Computed values

1. α-cristobalite SiO2(101) with 4.9 F per nm², recoil ejection of Si from the surface, kick along the outward normal to the Si atom, which has 4 Si-O bonds to the surface and lies 2.44 Å below the highest atom, 1.63 nm² cell at 0 K, one trajectory after a recoil of 32.23 eV: r²SCAN molecular dynamics mag. moment on the Si (atomic spheres, 3.71 fs) 0.00 μB, mag. moment on the Si (atomic spheres, 7.8 fs) 0.18 μB, mag. moment on the Si (atomic spheres, 11.4 fs) 0.30 μB, mag. moment on the Si (atomic spheres, 16.03 fs) 0.12 μB, mag. moment on the Si (atomic spheres, 21.25 fs) 0.02 μB, mag. moment on the Si (atomic spheres, 27.21 fs) 0.04 μB